* a single O adatom on monolayer WSe2: HSE06//r2SCAN+rVV10 (remark: the same calculation in r2SCAN+rVV10 missed its lab check on barriers; the saddle lies beneath the surface) activation energy for adatom hopping along the easiest direction 2.486 eV
* a single Ru adatom on Mo(110) with W in a quarter of its top layer: r2SCAN+rVV10 (remark: not checked against measurements; the added element's arrangement is assumed) activation energy for adatom hopping along the easiest direction 0.895 eV
* single Mo adatom on a 1-ML pseudomorphic Mo film on Ta(110): r2SCAN+rVV10 (remark: not checked against measurements; the added element's arrangement is assumed) activation energy for adatom hopping along the easiest direction 0.672 eV, E<sub>a</sub> (exchange mechanism, adatom with surface atom) 1.330 eV
* lone Cu adatom on the Al-alloyed Ru(0001) surface, with Al in 25% of top-layer sites: r2SCAN+rVV10 (remark: not checked against measurements; the slab's magnetism may be an artefact; the added element's arrangement is assumed) activation energy for adatom hopping along the easiest direction 0.314 eV
* one adsorbed Si atom on an Al(111) substrate: r2SCAN+rVV10 (remark: this method missed its lab check on barriers) activation energy for adatom hopping along the easiest direction 0.041 eV
* a single Cu adatom on Cu(110) under 3% of biaxial compression: RPBE (remark: not checked against measurements) activation energy for adatom hopping along the easiest direction 0.207 eV, second-lowest directional hopping barrier for surface diffusion 0.933 eV
* adsorbed Si monomer on clean TaN(100) (cubic, distorted): RPBE (remark: the same calculation in r2SCAN+rVV10 missed its lab check on barriers; the adatom is metastable, as it's lower once it enters or rearranges the surface; it may sink or react before it hops; a soft, vacancy-free slab, unlike the real crystal) activation energy for adatom hopping along the easiest direction 1.127 eV, second-lowest directional hopping barrier for surface diffusion 1.204 eV
* single O adatom on bare Ti-terminated TiN(111): RPBE (remark: the same calculation in r2SCAN+rVV10 missed its lab check on barriers; the program warned about an electronic state; the slab's magnetism may be an artefact) activation energy for adatom hopping along the easiest direction 0.429 eV